## amorphous InZnO_x (In/Zn = 2/1), O atom (bonded to 3 In; to 2 In and 2 Zn without the defect; 3.66 Å from the defect) at interstitial H (charge -1; as a hydroxyl; nearest metals Zn at 2.4 Å, Zn at 2.5 Å, In at 2.7 Å, In at 2.8 Å and In at 3.0 Å)
r²SCAN results
remark: such values missed their lab check; a learned potential made the glass; metals trap two of the electrons, and in HSE06 such forms are almost never as stable as charge +1; includes a lasting rearrangement of the glass
quadrupole coupling C_Q of ¹⁷O: 3.88 MHz
field-gradient asymmetry η: 0.22

## amorphous In-Ga-Zn oxide (In:Ga:Zn = 2:3:1), O atom (bonded to 3 In; to 3 In and 1 Ga without the defect; 2.78 Å from the defect) at an O vacancy (charge +2; the missing O was bonded to 1 In and 2 Ga; nearest metals Ga at 1.9 Å, In at 2.0 Å, Ga at 2.2 Å, In at 2.9 Å and Ga at 3.6 Å)
r²SCAN results
remark: such values missed their lab check; a learned potential made the glass; includes a lasting rearrangement of the glass
quadrupole coupling C_Q of ¹⁷O: 3.58 MHz
field-gradient asymmetry η: 0.71

## amorphous InGaO_x (In/Ga = 1/1), O atom (bonded to 1 In and 2 Ga; 3.39 Å from the defect) at an O vacancy (charge +2; the missing O was bonded to 2 In and 1 Ga; nearest metals In at 2.3 Å, In at 2.4 Å, Ga at 3.3 Å, In at 3.4 Å and In at 3.6 Å)
r²SCAN results
remark: such values missed their lab check; a learned potential made the glass
quadrupole coupling C_Q of ¹⁷O: 6.32 MHz
field-gradient asymmetry η: 0.33

## amorphous InGaO_x (In/Ga = 1/5), O atom (bonded to 1 In and 2 Ga; 2.96 Å from the defect) at an O vacancy (charge +2; the missing O was bonded to 3 Ga; nearest metals Ga at 2.1 Å, Ga at 2.4 Å, Ga at 3.0 Å, Ga at 3.1 Å and Ga at 3.6 Å)
LAK on r²SCAN geometries results
remark: such values missed their lab check; a learned potential made the glass; includes a lasting rearrangement of the glass; the sign means little, as η is near 1
quadrupole coupling C_Q of ¹⁷O: -5.09 MHz